Calculated properties

At the r²SCAN+rVV10 level, a free-standing (001) film of 8 cation layers cut from polar orthorhombic (Pca21) HfO2 (polar axis c, with 2 × (O replaced by 2 F) on each face per 26 Å² cell, faces named by its polarization as cut) (remark: not checked against measurements; the film left that phase as it relaxed, and what it became depends on the search) shows a mean bond length of F bound to 2 cations (at the polarization's negative face) of 2.10 Å, a mean Bader charge of F bound to 2 cations (at the polarization's negative face) of -0.74 e, a mean bond length of O bound to 3 cations (at the polarization's negative face) of 2.06 Å and a mean Bader charge of O bound to 3 cations (at the polarization's negative face) of -1.28 e. According to r²SCAN+rVV10, a slab model of the orthorhombic Pca21 ZrO2 (001) surface (free-standing, 6 cation layers) (polar axis c, with 2 HF taken up on each face per 27 Å² cell, faces named by its polarization as cut) (remark: not checked against measurements; the film left that phase as it relaxed, and what it became depends on the search) has a mean bond length of F bound to 2 cations (at the polarization's positive face) of 2.16 Å, a mean Bader charge of F bound to 2 cations (at the polarization's positive face) of -0.79 e, a mean bond length of O bound to 3 cations (at the polarization's positive face) of 2.08 Å, a mean Bader charge of O bound to 3 cations (at the polarization's positive face) of -1.29 e, a mean bond length of OH bound to 2 cations (at the polarization's positive face) of 2.16 Å and a mean Bader charge of OH bound to 2 cations (at the polarization's positive face) of -0.65 e.